DFT results

compound; system; theory; remark; surface stress component parallel to the 5.01 Å lattice vector (positive = tensile) [N/m]; surface stress component perpendicular to the 5.01 Å axis (positive in tension) [N/m]; magnitude of the surface shear stress along the 5.01 Å cell edge [N/m]
a free-standing (001) film of 8 cation layers cut from polar orthorhombic (Pca21) HfO2; polar axis c, with 2 H2O taken up on each face and 1 × (H⁺ taken off on the positive face and H⁺ added on the negative face) per 26 Å² cell; r²SCAN+rVV10; not checked against measurements; 0.01; -1.38; 0.42